{"compound": "SnAu₂SrSe₄", "space_group": "I222, no. 23", "system": "(100) surface plane, 10.2 Å slab", "method": "DFT (LDA)", "vacuum work function [eV]": 5.8}
{"compound": "Al₈In", "space_group": "I4/mmm, no. 139", "system": "(001) surface plane, 4.0 Å slab", "method": "TASK", "vacuum work function [eV]": 4.4}
{"compound": "Pd₄RhSc₅", "space_group": "P4/mmm, no. 123", "system": "(101) surface plane, 12.8 Å slab", "method": "DFT-HSE06", "vacuum work function [eV]": 3.5}
{"compound": "Al₂Ag₂Co", "space_group": "I4mm, no. 107", "system": "(110) surface plane, 14.6 Å slab", "method": "DFT-r2SCAN", "vacuum work function [eV]": 4.7}
{"compound": "Fe₄YSi₂", "space_group": "P4₂/mnm, no. 136", "system": "(100) surface plane, 7.0 Å slab", "method": "DFT-PBEsol", "vacuum work function [eV]": 4.7}
{"compound": "Mo₂Y₂Ge₂C", "system": "(100)-cut slab, thickness: approx. 9 Å, indexing: ordered cell", "method": "DFT (LDA)", "vacuum work function [eV]": 3.8}
{"compound": "Sr3Al2Ge2", "space_group": "Immm", "system": "(010) surface, 9.6 Å film", "method": "DFT-PBEsol", "vacuum work function [eV]": 3.2}
{"compound": "Au₄RhSc₅", "space_group": "P4/mmm, no. 123", "system": "(110) surface plane, 4.7 Å slab", "method": "HSE12s", "vacuum work function [eV]": 3.7}
{"compound": "Fe7Ni3", "space_group": "C2/m", "system": "(100) surface, 6.3 Å film", "method": "DFT-r2SCAN", "vacuum work function [eV]": 4.2}
{"compound": "MoTi₂Mg", "system": "(110)-cut slab, ~9 Å thick, indexed on the ordered crystal's axes, outermost Mg replaced by Ag", "method": "DFT-PBEsol", "vacuum work function [eV]": 4.3}
{"compound": "Au₂PdHf", "space_group": "Pmmn, no. 59", "system": "(001) surface plane, 15.0 Å slab", "method": "DFT-HSE06", "vacuum work function [eV]": 4.5}
{"compound": "Sn₄AuNi", "space_group": "P4/mmm, no. 123", "system": "(101) surface plane, 7.4 Å slab", "method": "DFT-r2SCAN", "vacuum work function [eV]": 4.3}
{"compound": "MnCoPtGa", "space_group": "F-43m", "system": "(110) surface, 8.4 Å film", "method": "DFT-r2SCAN", "vacuum work function [eV]": 4.7}
{"compound": "SnCr₄S₈", "space_group": "F4̄3m, no. 216", "system": "(001) surface plane, 10.0 Å slab", "method": "DFT-PBEsol", "vacuum work function [eV]": 5.0}
{"compound": "YPt2Cu", "space_group": "I4/mmm", "system": "(100) surface, 6.1 Å film", "method": "DFT-r2SCAN", "vacuum work function [eV]": 3.8}
{"compound": "Pt₃Nb₂", "space_group": "Immm, no. 71", "system": "(001) surface plane, 7.1 Å slab", "method": "DFT-r2SCAN", "vacuum work function [eV]": 5.4}